Computed values

| formula | symmetry | system | method | result |
|---|---|---|---|---|
| Mo-Os compound Mo15Os | Pm-3m | - | r²SCAN | V/N 15.5 Å^3/atom |
| Ca4Al2Si2O11 | C2 | - | r2SCAN+rVV10 | total magnetic moment per atom 0.00 μB/atom |
| Fe4Co | I4/mmm | (215) surface | r²SCAN | WF 4.13 eV |
| MnNi7 | P4/mmm | - | r²SCAN | V/N 10.9 Å^3/atom |